Simulation summary

Calculations on a H$_{\mathrm{i}}$ center in tetragonal barium tungstate with DD-RSH-CAM (remark: further charges may be stable) yield a (−/+) charge transition level above the VBM of 5.61 eV and a (−/+) charge transition level below the CBM of 2.66 eV.

Calculations on the (21-34) surface of Bi3InO6 (R-3) (ending in O over O and Bi2O) with r2SCAN meta-GGA yield an occupied surface-state level above the bulk VBM of 0.26 eV and an azimuthally averaged tensile surface stress of 0.9 N/m.

Calculations on the (100) face of indium(I) selenide (Pnnm, #58) (In-terminated, with Se and In beneath) with r²SCAN+rVV10 yield a displacement of surface indium atoms away from the middle of the slab of -0.85 Å.

With r²SCAN+rVV10 with HSE06 band edges, we obtain for a F$_{\mathrm{O}}$ center in C$_8$H$_8$O$_2$ (P2$_1$/c, #14) (site 4e at 0.11 0.05 0.87) an E$_{ZPL}$ (hole capture, initial charge 0) of 2.05 eV, a reorganization energy for hole capture by the q = 0 defect of 0.30 eV, a ⟨ħω⟩ (h⁺ capture, initial q = 0) of 125 meV, a classical hole capture barrier (q = 0) of 2.56 eV, a photoluminescence peak energy for radiative recombination of a valence-band hole with the defect in charge state 0 of 1.75 eV and a spectral width of the emission at T = 300 K (h⁺ capture, initial q = 0) of 0.46 eV.

With DD-RSH-CAM, we obtain for W on Zn's site in Zn2WO4 (C2/c) an acceptor ionization energy (−/0) of 1.67 eV, a (−/0) charge transition level below the CBM of 0.44 eV, a (4−/−) charge transition level above the VBM of 1.93 eV and a (4−/−) charge transition level below the CBM of 0.19 eV.

Calculations on the (10-14) surface of BeB12C2 (R-3m) (ending in half a plane of Be over 3 B) with r2SCAN meta-GGA yield an E$_{vac}$ − E$_F$ of 5.04 eV.

Calculations on a Cr$_{\mathrm{Hf}}$ center in Hf$_3$TiO$_8$ (P$\bar{1}$, #2) (site 2i at 0.22 0.79 0.77) with r²SCAN with HSE06 band edges yield an unpaired electron number in the q = +2 state of 0.00, an unpaired electron number in the q = +1 state of 1, an unpaired electron number in the q = 0 state of 2 and an unpaired electron number in the q = -1 state of 3.

With r²SCAN with HSE06 band edges, we obtain for an O$_{\mathrm{i}}$ center in triclinic samarium borate (remark: further charges may be stable) an unpaired electron number in the q = 0 state of 0.00, an unpaired electron number in the q = -1 state of 1 and an unpaired electron number in the q = -2 state of 0.00.

Calculations on S on O's site in Y4Si2O7S3 (I41/amd) (site 8e at 0 0.25 0.15, in the growth that favours it most) with r²SCAN with HSE06 band edges yield a defect formation energy E^f for a mid-gap Fermi level of 1.95 eV.

Calculations on interstitial H in InGa2N3 (Cmc21) (in the growth that favours it most) with r²SCAN with HSE06 band edges yield a defect formation energy E^f for a mid-gap Fermi level of 1.05 eV.

Calculations on an In$_{\mathrm{Sn}}$ center in CaCdSn$_2$Se$_4$ (P2/m, #10) (site 1f at 0 0.5 0.5) with r²SCAN+rVV10 with HSE06 band edges (remark: further charges may be stable) yield a (−/+) charge transition level above the VBM of 0.26 eV and a (−/+) charge transition level below the CBM of 0.02 eV.

Calculations on the (112) surface of SrCaZn2F8 (I-4) (ending in F over F and F, from the bulk band edges) with HSE06 hybrid DFT yield an electron affinity χ of 2.63 eV.

Calculations on the (010) face of Ba$_4$GeSiS$_8$ (Pmc2$_1$, #26) (Ba-terminated, with 2 S beneath) with r²SCAN+rVV10 yield a surface energy γ of 0.37 J m⁻².

With r2SCAN meta-GGA, we obtain for the (130) surface of BaCuScSeS2 (Cmcm) (ending in Cu over Ba, from the bulk band edges) an E$_{vac}$ − E$_{VBM}$ of 3.78 eV.

With r2SCAN meta-GGA, we obtain for the (001) face of cesium tellurate (Pnma, #62) (O-terminated, with CsTeO beneath) an occupied surface-state level above the bulk VBM of 0.57 eV and an azimuthally averaged tensile surface stress of -0.1 N/m.

Calculations on a nearest-neighbor Y$_{\mathrm{Al}}$–V$_{\mathrm{Al}}$ pair in wurtzite aluminum nitride with HSE06 hybrid DFT (remark: Y_Al–v_Al can rearrange into a lower defect) yield an acceptor ionization energy (−/0) of 1.68 eV, a (−/0) charge transition level below the CBM of 3.92 eV, a (2−/−) charge transition level above the VBM of 2.29 eV, a (2−/−) charge transition level below the CBM of 3.31 eV, a (3−/2−) charge transition level above the VBM of 2.84 eV and a (3−/2−) charge transition level below the CBM of 2.76 eV.